DFT (r2SCAN) run on Ba3Bi2O9Ru (P-1) finished: phonon contribution to the Helmholtz free energy (T = 50 K) = 44 meV atom⁻¹, phonon contribution to the Helmholtz free energy (T = 100 K) = 40 meV atom⁻¹, phonon contribution to the Helmholtz free energy (T = 200 K) = 24 meV atom⁻¹, phonon contribution to the Helmholtz free energy (T = 298 K) = -2 meV atom⁻¹, phonon contribution to the Helmholtz free energy (T = 600 K) = -122 meV atom⁻¹, phonon contribution to the Helmholtz free energy (T = 1000 K) = -339 meV atom⁻¹
r²SCAN+rVV10 run on Cu2HgSnTeSe3 (Cm) finished: phonon contribution to the Helmholtz free energy (T = 50 K) = 22 meV atom⁻¹, phonon contribution to the Helmholtz free energy (T = 100 K) = 15 meV atom⁻¹, phonon contribution to the Helmholtz free energy (T = 200 K) = -13 meV atom⁻¹, phonon contribution to the Helmholtz free energy (T = 298 K) = -52 meV atom⁻¹, phonon contribution to the Helmholtz free energy (T = 600 K) = -215 meV atom⁻¹, phonon contribution to the Helmholtz free energy (T = 1000 K) = -491 meV atom⁻¹
r²SCAN+rVV10 run on Gd2Cl3 (C2/m) finished: phonon contribution to the Helmholtz free energy (T = 50 K) = 27 meV atom⁻¹, phonon contribution to the Helmholtz free energy (T = 100 K) = 22 meV atom⁻¹, phonon contribution to the Helmholtz free energy (T = 200 K) = 0.0 meV atom⁻¹, phonon contribution to the Helmholtz free energy (T = 298 K) = -33 meV atom⁻¹, phonon contribution to the Helmholtz free energy (T = 600 K) = -177 meV atom⁻¹, phonon contribution to the Helmholtz free energy (T = 1000 K) = -428 meV atom⁻¹
DFT (r2SCAN) run on BKNa2O3 (Pmmn) finished: phonon contribution to the Helmholtz free energy (T = 50 K) = 73 meV atom⁻¹, phonon contribution to the Helmholtz free energy (T = 100 K) = 71 meV atom⁻¹, phonon contribution to the Helmholtz free energy (T = 200 K) = 60 meV atom⁻¹, phonon contribution to the Helmholtz free energy (T = 298 K) = 41 meV atom⁻¹, phonon contribution to the Helmholtz free energy (T = 600 K) = -53 meV atom⁻¹, phonon contribution to the Helmholtz free energy (T = 1000 K) = -230 meV atom⁻¹
r²SCAN+U run on F10MnSr4 (I4/m) finished: phonon contribution to the Helmholtz free energy (T = 50 K) = 40 meV atom⁻¹, phonon contribution to the Helmholtz free energy (T = 100 K) = 38 meV atom⁻¹, phonon contribution to the Helmholtz free energy (T = 200 K) = 24 meV atom⁻¹, phonon contribution to the Helmholtz free energy (T = 298 K) = 0.0 meV atom⁻¹, phonon contribution to the Helmholtz free energy (T = 600 K) = -115 meV atom⁻¹, phonon contribution to the Helmholtz free energy (T = 1000 K) = -327 meV atom⁻¹
r²SCAN+rVV10 run on AsCaRb (P4/nmm) finished: phonon contribution to the Helmholtz free energy (T = 50 K) = 21 meV atom⁻¹, phonon contribution to the Helmholtz free energy (T = 100 K) = 14 meV atom⁻¹, phonon contribution to the Helmholtz free energy (T = 200 K) = -14 meV atom⁻¹, phonon contribution to the Helmholtz free energy (T = 298 K) = -54 meV atom⁻¹, phonon contribution to the Helmholtz free energy (T = 600 K) = -218 meV atom⁻¹, phonon contribution to the Helmholtz free energy (T = 1000 K) = -497 meV atom⁻¹
DFT (r2SCAN) run on Cu2HfTeSeS (C2/m) finished: phonon contribution to the Helmholtz free energy (T = 50 K) = 28 meV atom⁻¹, phonon contribution to the Helmholtz free energy (T = 100 K) = 23 meV atom⁻¹, phonon contribution to the Helmholtz free energy (T = 200 K) = 1 meV atom⁻¹, phonon contribution to the Helmholtz free energy (T = 298 K) = -31 meV atom⁻¹, phonon contribution to the Helmholtz free energy (T = 600 K) = -175 meV atom⁻¹, phonon contribution to the Helmholtz free energy (T = 1000 K) = -424 meV atom⁻¹
r²SCAN+U run on MgMnSnO4 (Imma) finished: phonon contribution to the Helmholtz free energy (T = 50 K) = 65 meV atom⁻¹, phonon contribution to the Helmholtz free energy (T = 100 K) = 64 meV atom⁻¹, phonon contribution to the Helmholtz free energy (T = 200 K) = 57 meV atom⁻¹, phonon contribution to the Helmholtz free energy (T = 298 K) = 41 meV atom⁻¹, phonon contribution to the Helmholtz free energy (T = 600 K) = -41 meV atom⁻¹, phonon contribution to the Helmholtz free energy (T = 1000 K) = -206 meV atom⁻¹
r²SCAN+U run on NaFePO4 (Pnma) finished: phonon contribution to the Helmholtz free energy (T = 50 K) = 80 meV atom⁻¹, phonon contribution to the Helmholtz free energy (T = 100 K) = 79 meV atom⁻¹, phonon contribution to the Helmholtz free energy (T = 200 K) = 70 meV atom⁻¹, phonon contribution to the Helmholtz free energy (T = 298 K) = 53 meV atom⁻¹, phonon contribution to the Helmholtz free energy (T = 600 K) = -29 meV atom⁻¹, phonon contribution to the Helmholtz free energy (T = 1000 K) = -192 meV atom⁻¹
DFT (r2SCAN) run on AuCuO4Y2 (P-6m2) finished: phonon contribution to the Helmholtz free energy (T = 50 K) = 54 meV atom⁻¹, phonon contribution to the Helmholtz free energy (T = 100 K) = 50 meV atom⁻¹, phonon contribution to the Helmholtz free energy (T = 200 K) = 36 meV atom⁻¹, phonon contribution to the Helmholtz free energy (T = 298 K) = 13 meV atom⁻¹, phonon contribution to the Helmholtz free energy (T = 600 K) = -96 meV atom⁻¹, phonon contribution to the Helmholtz free energy (T = 1000 K) = -296 meV atom⁻¹
DFT (r2SCAN) run on half-Heusler BiNiY (F-43m) finished: phonon contribution to the Helmholtz free energy (T = 50 K) = 24 meV atom⁻¹, phonon contribution to the Helmholtz free energy (T = 100 K) = 19 meV atom⁻¹, phonon contribution to the Helmholtz free energy (T = 200 K) = -3 meV atom⁻¹, phonon contribution to the Helmholtz free energy (T = 298 K) = -37 meV atom⁻¹, phonon contribution to the Helmholtz free energy (T = 600 K) = -186 meV atom⁻¹, phonon contribution to the Helmholtz free energy (T = 1000 K) = -442 meV atom⁻¹
r²SCAN+U run on Cs2F6MnNa (C2/m) finished: phonon contribution to the Helmholtz free energy (T = 50 K) = 39 meV atom⁻¹, phonon contribution to the Helmholtz free energy (T = 100 K) = 35 meV atom⁻¹, phonon contribution to the Helmholtz free energy (T = 200 K) = 17 meV atom⁻¹, phonon contribution to the Helmholtz free energy (T = 298 K) = -11 meV atom⁻¹, phonon contribution to the Helmholtz free energy (T = 600 K) = -139 meV atom⁻¹, phonon contribution to the Helmholtz free energy (T = 1000 K) = -366 meV atom⁻¹
DFT (r2SCAN) run on As2Mg2O8Sr (P-1) finished: phonon contribution to the Helmholtz free energy (T = 50 K) = 74 meV atom⁻¹, phonon contribution to the Helmholtz free energy (T = 100 K) = 72 meV atom⁻¹, phonon contribution to the Helmholtz free energy (T = 200 K) = 64 meV atom⁻¹, phonon contribution to the Helmholtz free energy (T = 298 K) = 48 meV atom⁻¹, phonon contribution to the Helmholtz free energy (T = 600 K) = -35 meV atom⁻¹, phonon contribution to the Helmholtz free energy (T = 1000 K) = -200 meV atom⁻¹
r²SCAN+rVV10 run on Cs2CeBr4Cl2 (C2/m) finished: phonon contribution to the Helmholtz free energy (T = 50 K) = 15 meV atom⁻¹, phonon contribution to the Helmholtz free energy (T = 100 K) = 5 meV atom⁻¹, phonon contribution to the Helmholtz free energy (T = 200 K) = -29 meV atom⁻¹, phonon contribution to the Helmholtz free energy (T = 298 K) = -76 meV atom⁻¹, phonon contribution to the Helmholtz free energy (T = 600 K) = -262 meV atom⁻¹, phonon contribution to the Helmholtz free energy (T = 1000 K) = -570 meV atom⁻¹
DFT (r2SCAN) run on Ba2LaO6Sb (C2/m) finished: phonon contribution to the Helmholtz free energy (T = 50 K) = 51 meV atom⁻¹, phonon contribution to the Helmholtz free energy (T = 100 K) = 48 meV atom⁻¹, phonon contribution to the Helmholtz free energy (T = 200 K) = 33 meV atom⁻¹, phonon contribution to the Helmholtz free energy (T = 298 K) = 9 meV atom⁻¹, phonon contribution to the Helmholtz free energy (T = 600 K) = -102 meV atom⁻¹, phonon contribution to the Helmholtz free energy (T = 1000 K) = -306 meV atom⁻¹
r²SCAN+U run on GaIn2O6V (R3) finished: phonon contribution to the Helmholtz free energy (T = 50 K) = 64 meV atom⁻¹, phonon contribution to the Helmholtz free energy (T = 100 K) = 63 meV atom⁻¹, phonon contribution to the Helmholtz free energy (T = 200 K) = 55 meV atom⁻¹, phonon contribution to the Helmholtz free energy (T = 298 K) = 39 meV atom⁻¹, phonon contribution to the Helmholtz free energy (T = 600 K) = -46 meV atom⁻¹, phonon contribution to the Helmholtz free energy (T = 1000 K) = -214 meV atom⁻¹
DFT (r2SCAN) run on fluorite-type lead fluoride finished: phonon contribution to the Helmholtz free energy (T = 50 K) = 27 meV atom⁻¹, phonon contribution to the Helmholtz free energy (T = 100 K) = 22 meV atom⁻¹, phonon contribution to the Helmholtz free energy (T = 200 K) = -1 meV atom⁻¹, phonon contribution to the Helmholtz free energy (T = 298 K) = -35 meV atom⁻¹, phonon contribution to the Helmholtz free energy (T = 600 K) = -182 meV atom⁻¹, phonon contribution to the Helmholtz free energy (T = 1000 K) = -436 meV atom⁻¹
DFT (r2SCAN) run on CaCu5-type Cu5La (P6/mmm) finished: phonon contribution to the Helmholtz free energy (T = 50 K) = 25 meV atom⁻¹, phonon contribution to the Helmholtz free energy (T = 100 K) = 20 meV atom⁻¹, phonon contribution to the Helmholtz free energy (T = 200 K) = -2 meV atom⁻¹, phonon contribution to the Helmholtz free energy (T = 298 K) = -36 meV atom⁻¹, phonon contribution to the Helmholtz free energy (T = 600 K) = -183 meV atom⁻¹, phonon contribution to the Helmholtz free energy (T = 1000 K) = -437 meV atom⁻¹
DFT (r2SCAN) run on Ca4Hf4O11 (Pm) finished: phonon contribution to the Helmholtz free energy (T = 50 K) = 57 meV atom⁻¹, phonon contribution to the Helmholtz free energy (T = 100 K) = 55 meV atom⁻¹, phonon contribution to the Helmholtz free energy (T = 200 K) = 44 meV atom⁻¹, phonon contribution to the Helmholtz free energy (T = 298 K) = 25 meV atom⁻¹, phonon contribution to the Helmholtz free energy (T = 600 K) = -72 meV atom⁻¹, phonon contribution to the Helmholtz free energy (T = 1000 K) = -257 meV atom⁻¹
r²SCAN+U run on MnO24P6Ti4 (R-3) finished: phonon contribution to the Helmholtz free energy (T = 50 K) = 93 meV atom⁻¹, phonon contribution to the Helmholtz free energy (T = 100 K) = 92 meV atom⁻¹, phonon contribution to the Helmholtz free energy (T = 200 K) = 85 meV atom⁻¹, phonon contribution to the Helmholtz free energy (T = 298 K) = 71 meV atom⁻¹, phonon contribution to the Helmholtz free energy (T = 600 K) = 0.0 meV atom⁻¹, phonon contribution to the Helmholtz free energy (T = 1000 K) = -146 meV atom⁻¹
DFT (r2SCAN) run on C3O9Rb2Sr2 (I213) finished: phonon contribution to the Helmholtz free energy (T = 50 K) = 89 meV atom⁻¹, phonon contribution to the Helmholtz free energy (T = 100 K) = 86 meV atom⁻¹, phonon contribution to the Helmholtz free energy (T = 200 K) = 72 meV atom⁻¹, phonon contribution to the Helmholtz free energy (T = 298 K) = 50 meV atom⁻¹, phonon contribution to the Helmholtz free energy (T = 600 K) = -48 meV atom⁻¹, phonon contribution to the Helmholtz free energy (T = 1000 K) = -228 meV atom⁻¹
DFT (r2SCAN) run on TaPd5Cu2 (I4/mmm) finished: phonon contribution to the Helmholtz free energy (T = 50 K) = 27 meV atom⁻¹, phonon contribution to the Helmholtz free energy (T = 100 K) = 23 meV atom⁻¹, phonon contribution to the Helmholtz free energy (T = 200 K) = 3 meV atom⁻¹, phonon contribution to the Helmholtz free energy (T = 298 K) = -29 meV atom⁻¹, phonon contribution to the Helmholtz free energy (T = 600 K) = -169 meV atom⁻¹, phonon contribution to the Helmholtz free energy (T = 1000 K) = -415 meV atom⁻¹
r²SCAN+U run on MoO5SiSr (C2/c) finished: phonon contribution to the Helmholtz free energy (T = 50 K) = 76 meV atom⁻¹, phonon contribution to the Helmholtz free energy (T = 100 K) = 74 meV atom⁻¹, phonon contribution to the Helmholtz free energy (T = 200 K) = 66 meV atom⁻¹, phonon contribution to the Helmholtz free energy (T = 298 K) = 51 meV atom⁻¹, phonon contribution to the Helmholtz free energy (T = 600 K) = -30 meV atom⁻¹, phonon contribution to the Helmholtz free energy (T = 1000 K) = -192 meV atom⁻¹
DFT (r2SCAN) run on CuLu2O14S2Te2 (P-1) finished: phonon contribution to the Helmholtz free energy (T = 50 K) = 79 meV atom⁻¹, phonon contribution to the Helmholtz free energy (T = 100 K) = 76 meV atom⁻¹, phonon contribution to the Helmholtz free energy (T = 200 K) = 66 meV atom⁻¹, phonon contribution to the Helmholtz free energy (T = 298 K) = 48 meV atom⁻¹, phonon contribution to the Helmholtz free energy (T = 600 K) = -41 meV atom⁻¹, phonon contribution to the Helmholtz free energy (T = 1000 K) = -211 meV atom⁻¹
r²SCAN+U run on Mo2O12Y5 (Pmn21) finished: phonon contribution to the Helmholtz free energy (T = 50 K) = 64 meV atom⁻¹, phonon contribution to the Helmholtz free energy (T = 100 K) = 63 meV atom⁻¹, phonon contribution to the Helmholtz free energy (T = 200 K) = 54 meV atom⁻¹, phonon contribution to the Helmholtz free energy (T = 298 K) = 38 meV atom⁻¹, phonon contribution to the Helmholtz free energy (T = 600 K) = -48 meV atom⁻¹, phonon contribution to the Helmholtz free energy (T = 1000 K) = -217 meV atom⁻¹
DFT (r2SCAN) run on NaBa4B3N6 (Im-3m) finished: phonon contribution to the Helmholtz free energy (T = 50 K) = 73 meV atom⁻¹, phonon contribution to the Helmholtz free energy (T = 100 K) = 70 meV atom⁻¹, phonon contribution to the Helmholtz free energy (T = 200 K) = 55 meV atom⁻¹, phonon contribution to the Helmholtz free energy (T = 298 K) = 31 meV atom⁻¹, phonon contribution to the Helmholtz free energy (T = 600 K) = -76 meV atom⁻¹, phonon contribution to the Helmholtz free energy (T = 1000 K) = -271 meV atom⁻¹
r²SCAN+rVV10 run on CaMn2Sb2 (P-3m1) finished: phonon contribution to the Helmholtz free energy (T = 50 K) = 25 meV atom⁻¹, phonon contribution to the Helmholtz free energy (T = 100 K) = 20 meV atom⁻¹, phonon contribution to the Helmholtz free energy (T = 200 K) = -3 meV atom⁻¹, phonon contribution to the Helmholtz free energy (T = 298 K) = -37 meV atom⁻¹, phonon contribution to the Helmholtz free energy (T = 600 K) = -186 meV atom⁻¹, phonon contribution to the Helmholtz free energy (T = 1000 K) = -442 meV atom⁻¹
DFT (r2SCAN) run on AlO4Sr2 (I4/mmm) finished: phonon contribution to the Helmholtz free energy (T = 50 K) = 56 meV atom⁻¹, phonon contribution to the Helmholtz free energy (T = 100 K) = 55 meV atom⁻¹, phonon contribution to the Helmholtz free energy (T = 200 K) = 45 meV atom⁻¹, phonon contribution to the Helmholtz free energy (T = 298 K) = 26 meV atom⁻¹, phonon contribution to the Helmholtz free energy (T = 600 K) = -68 meV atom⁻¹, phonon contribution to the Helmholtz free energy (T = 1000 K) = -250 meV atom⁻¹
r²SCAN+rVV10 run on Br2GeSc2 (R-3m) finished: phonon contribution to the Helmholtz free energy (T = 50 K) = 29 meV atom⁻¹, phonon contribution to the Helmholtz free energy (T = 100 K) = 25 meV atom⁻¹, phonon contribution to the Helmholtz free energy (T = 200 K) = 6 meV atom⁻¹, phonon contribution to the Helmholtz free energy (T = 298 K) = -25 meV atom⁻¹, phonon contribution to the Helmholtz free energy (T = 600 K) = -161 meV atom⁻¹, phonon contribution to the Helmholtz free energy (T = 1000 K) = -402 meV atom⁻¹
r²SCAN+rVV10 run on O7P2Te (P-1) finished: phonon contribution to the Helmholtz free energy (T = 50 K) = 93 meV atom⁻¹, phonon contribution to the Helmholtz free energy (T = 100 K) = 91 meV atom⁻¹, phonon contribution to the Helmholtz free energy (T = 200 K) = 83 meV atom⁻¹, phonon contribution to the Helmholtz free energy (T = 298 K) = 69 meV atom⁻¹, phonon contribution to the Helmholtz free energy (T = 600 K) = -6 meV atom⁻¹, phonon contribution to the Helmholtz free energy (T = 1000 K) = -156 meV atom⁻¹
r²SCAN+rVV10 run on CrGaSe3 (Cmc21) finished: phonon contribution to the Helmholtz free energy (T = 50 K) = 32 meV atom⁻¹, phonon contribution to the Helmholtz free energy (T = 100 K) = 28 meV atom⁻¹, phonon contribution to the Helmholtz free energy (T = 200 K) = 10 meV atom⁻¹, phonon contribution to the Helmholtz free energy (T = 298 K) = -20 meV atom⁻¹, phonon contribution to the Helmholtz free energy (T = 600 K) = -152 meV atom⁻¹, phonon contribution to the Helmholtz free energy (T = 1000 K) = -387 meV atom⁻¹
r²SCAN+U run on InO4W (P21/c) finished: phonon contribution to the Helmholtz free energy (T = 50 K) = 66 meV atom⁻¹, phonon contribution to the Helmholtz free energy (T = 100 K) = 64 meV atom⁻¹, phonon contribution to the Helmholtz free energy (T = 200 K) = 55 meV atom⁻¹, phonon contribution to the Helmholtz free energy (T = 298 K) = 38 meV atom⁻¹, phonon contribution to the Helmholtz free energy (T = 600 K) = -50 meV atom⁻¹, phonon contribution to the Helmholtz free energy (T = 1000 K) = -222 meV atom⁻¹